Simulation summary

Task: estimate the DFT (r2SCAN) result for tetragonal Ag6O8SSi (I4_1/amd, No. 141).
Answer: rms displacement of O along c at 298 K 0.122 Å and O RMS displacement ⊥ c at 298 K 0.115 Å

Task: estimate the DFT (r2SCAN) result for Co5Ga3 (Cmmm).
Answer: Δa/a0 in percent at a ΔV/V0 of 1% 0.34, relative change in lattice constant b (%) for a volume expansion of 1% 0.34 and percentage change in lattice constant c for a volume change of 1% 0.32

Task: estimate the HSE06+SOC result for monoclinic Li2O3Ta (C2/m, No. 12).
Answer: conductivity-to-relaxation-time ratio (undoped, most conductive direction, 900 K) 0.0016 ×10¹⁸ per Ω m s, intrinsic conductivity per relaxation time σ/τ at 900 K along the second most conductive axis 0.0011 ×10¹⁸ per Ω m s and intrinsic conductivity per relaxation time σ/τ at 900 K along the least conductive axis 0.00094 ×10¹⁸ per Ω m s

Task: estimate the r2SCAN+U result for CaSc2VO6 (P1) (at 300 K).
Answer: a-axis lattice thermal conductivity of a single 100 nm grain 4.1 W m⁻¹ K⁻¹, b-axis lattice thermal conductivity of a single 100 nm grain 4.0 W m⁻¹ K⁻¹ and κL along c in a single 100 nm grain 3.9 W m⁻¹ K⁻¹